the Cr(110)/MgSiN₂(100) (β-NaFeO2 type) interface was studied in r2SCAN+rVV10 with HSE06 band edges, where its electron barrier equals 2.75 eV.
ZnO(0001) with a V overlayer was studied in DFT (r2SCAN), where its interface energy equals -2.47 J/m².
Within a dielectric-dependent hybrid + spin-orbit coupling, the La₀.₅Bi₀.₅Ga₀.₂₅Sc₀.₇₅O₃–Sr₀.₅Pb₀.₅HfO₃ heterointerface on a (001) La₀.₅Bi₀.₅Ga₀.₂₅Sc₀.₇₅O₃ substrate is found to have a hole barrier from the first layer into the second of 0.068 eV, a calculated first layer's gap of 3.816 eV and a calculated second layer's gap of 3.904 eV.
Within r2SCAN+rVV10, ScAuSn(100) (F4̄3m) on Ca₄P₂O(001) (I4/mmm) is found to have a work of separation of 1.58 J/m², a shortest distance across of 2.81 Å and an interface dipole of 2.08 eV.
Ca(111) (Fm3̄m) on a K₃As(101̄0) (P6₃/mmc) substrate was studied in r2SCAN+rVV10 with HSE06 band edges (remark: this method failed a lab check: a barrier's change between two metals on one substrate), where its electron barrier equals 0.10 eV and its hole barrier equals 0.63 eV.
Within r2SCAN with HSE06 band edges, GaSb(110) with a ZrOs₂ overlayer (remark: this method failed its lab check) is found to have an electron barrier of 0.10 eV and a hole barrier of 0.44 eV.
ZrGeO₄(001) (I4₁/a) on GeS(001) (Pnma) was studied in r2SCAN+rVV10, where its work of separation equals 0.42 J/m², its shortest distance across equals 2.36 Å and its interface dipole equals 0.25 eV.
Within r2SCAN+rVV10 with HSE06 band edges, Fm-3m CaSe(100) on Fd-3m ZnAl2O4(100) is found to have a valence offset (film less substrate) of 2.69 eV and a conduction offset (film less substrate) of -0.51 eV.
Within HSE06 with r2SCAN's spin-orbit shift, a bilayer with GaSe on top of Sb₂Te₃ is found to have a calculated lower sheet's gap of 0.718 eV and a calculated upper sheet's gap of 2.983 eV.
Fm-3m Ir2P(110) on I-42d CuBSe2(101) was studied in r2SCAN+rVV10 with HSE06 band edges (remark: this method failed a lab check: a barrier's change between two metals on one substrate), where its electron barrier equals 1.53 eV and its hole barrier equals 0.81 eV.
Within DFT (r2SCAN), ZnO(0001̄) with a CaAl₂ overlayer is found to have an interface energy of -5.15 J/m².
P63/mmc Nb2GaC(0001) on 6H SiC(0001)B was studied in r2SCAN+rVV10, where its shortest distance across equals 2.38 Å and its interface dipole equals -0.25 eV.
Within r2SCAN+rVV10 with HSE06 band edges, NiTe₂/single-layer α-In₂Se₃ (octahedral In down) (remark: this method failed a lab check: a barrier's change between two contacts, against spectra) is found to have an electron barrier of -0.295 eV and a hole barrier of 1.832 eV.
the Zr(0001)/W₂C(101) (ζ-Fe2N type) interface was studied in r2SCAN+rVV10 (remark: this method failed its lab check), where its work of separation equals 4.82 J/m², its work of adhesion (at most twice the metal's surface energy) equals 3.90 J/m² and its contact angle equals 0 degrees.
the TiAl(101)/Hf-ended SrHfO₃(010) (orthorhombic perovskite type) interface was studied in r2SCAN+rVV10 (remark: this method failed a lab check: a work of adhesion's change between two substrates), where its work of separation equals 1.56 J/m², its work of adhesion (at most twice the metal's surface energy) equals 1.56 J/m² and its contact angle equals 104 degrees.
Within r2SCAN+rVV10 with HSE06 band edges, the Ba₂OTe(001) (P4/nmm)/Bi₂Al₄O₉(001) (Pbam) interface is found to have a valence offset (film less substrate) of 1.60 eV and a conduction offset (film less substrate) of 0.15 eV.